First-principles data

| crystal | space group | system | method | remark | unpaired electrons (charge +3) | unpaired electrons (charge +2) |
|---|---|---|---|---|---|---|
| monoclinic bismuth telluroiodide | P21/m, #11 | native Bi interstitial (Bi_i) | r2SCAN+rVV10 with HSE06 band edges | further charges may be stable; From another starting structure this defect rearranged the whole cell, so a lower form exists, its energies are upper limits, and its levels may be wrong | 0.00 | 1 |